With r²SCAN+rVV10, we obtain for Mg2In2SeS4 (space group P-3m1) an enthalpy of formation of -1.12 eV/atom.
With r²SCAN+rVV10, we obtain for Zn2SnGeP4 (space group I-4) an enthalpy of formation of -0.27 eV/atom.
With r2SCAN, we obtain for K4Ag2InAlAs4 (space group C2/m) an enthalpy of formation of -0.53 eV/atom.
Calculations on Y4Sn2Se5 (space group Immm) with r2SCAN yield an enthalpy of formation of -1.71 eV/atom.
Calculations on Zr4TaN7 (space group C2/m) with HSE06 yield an enthalpy of formation of -1.53 eV/atom.
With r2SCAN, we obtain for Y5Ga2Pb13 (space group Pm) an enthalpy of formation of -0.37 eV/atom.
Calculations on potassium ferrate (space group Pnma) with HSE06 yield an enthalpy of formation of -1.26 eV/atom. When it is measured, the formation enthalpy is -1.521 eV/atom.
Calculations on BaInO (space group Pmma) with PBEsol yield an enthalpy of formation of -1.66 eV/atom.
Calculations on HfTaC2 (space group Fd-3m) with r2SCAN yield an enthalpy of formation of -0.93 eV/atom.
Calculations on Ba2SrWO6 (space group P21/c) with HSE06 yield an enthalpy of formation of -2.78 eV/atom.
Calculations on Cs3TlSiTe4 (space group P-43n) with r²SCAN+rVV10 yield an enthalpy of formation of -0.83 eV/atom.
Calculations on MgSnN2 (space group P21/c) with HSE06 yield an enthalpy of formation of -0.31 eV/atom.
Calculations on ScTi2N3 (space group Immm) with PBEsol yield an enthalpy of formation of -1.96 eV/atom.
With r2SCAN, we obtain for Na4Li2GeSbS2 (space group I4/mmm) an enthalpy of formation of -0.86 eV/atom.
Calculations on Re2OsC (space group P63/mmc) with PBEsol yield an enthalpy of formation of 0.13 eV/atom.
Calculations on Be2InGa3Sn2As8 (space group P-4) with r2SCAN yield an enthalpy of formation of -0.34 eV/atom.
With r2SCAN, we obtain for Ca2TaSi6N11 (space group P4bm) an enthalpy of formation of -1.26 eV/atom.
Calculations on AgCd2GaS4 (space group Pmn21) with HSE06+D3 yield an enthalpy of formation of -0.69 eV/atom.
Calculations on tetragonal scheelite bismuth vanadate with r²SCAN+rVV10 yield an enthalpy of formation of -2.18 eV/atom.
Calculations on Po5Te4I (space group I4/mmm) with r²SCAN+rVV10 yield an enthalpy of formation of 0.06 eV/atom.
Calculations on Mn2HfO6 (space group P-31m) with r²SCAN+U yield an enthalpy of formation of -2.53 eV/atom.
Calculations on KWN2 (space group P4/nmm) with rev-vdW-DF2 yield an enthalpy of formation of -0.51 eV/atom.
Calculations on HfTaW2C (space group P4/mmm) with r2SCAN yield an enthalpy of formation of -0.33 eV/atom.
Calculations on TlMnAuO5 (space group Pbam) with r²SCAN+U yield an enthalpy of formation of -0.99 eV/atom.
With r2SCAN, we obtain for LiDy2VO6 (space group Pm) an enthalpy of formation of -3.16 eV/atom.
Calculations on InTaO2F2 (space group P4/mmm) with HSE06 yield an enthalpy of formation of -2.60 eV/atom.
Calculations on Tb2MgNi6Al9 (space group P6/mmm) with r2SCAN yield an enthalpy of formation of -0.65 eV/atom.
Calculations on Mo4TcSiB2 (space group Amm2) with r2SCAN yield an enthalpy of formation of -0.34 eV/atom.
Calculations on Y3NbO7 (space group C2221) with HSE06 yield an enthalpy of formation of -3.49 eV/atom.
With r²SCAN+rVV10, we obtain for HgGe3Si4As2 (space group P-3m1) an enthalpy of formation of 0.01 eV/atom.
Calculations on Pt3TeSe2 (space group P-3m1) with rev-vdW-DF2 yield an enthalpy of formation of -0.28 eV/atom.
With r²SCAN+U, we obtain for Ca5La3Cu8O16 (space group P4/mmm) an enthalpy of formation of -2.19 eV/atom.